Computed values

## triclinic Sr3YFeN4 (P-1)
DFT (r2SCAN) results
net moment: 0.00 μB per atom

## Sc2Si (P4/mbm)
DFT (r2SCAN) results
net moment: 0.00 μB per atom